Computed values

Sc2Hf2Cu3Ag (I4mm) was studied in GGA-PBE (remark: doubtful: it includes the strain energy of another functional's geometry), where its alloy formation enthalpy from the P4/mmm parent compounds ScHfCu₂ and ScHfAg₂ equals 13.61 meV atom⁻¹.